NbWO4 in P-6m2, Sb substituting for Nb, 1 in 4
functional: vdW-DF-cx
electronic density of states near the Fermi level (within about 0.4 eV): 0.263 states/eV per atom